* ZnMo$_{2}$C in R-3m: r²SCAN cell volume per atom 13.3 Å^3/atom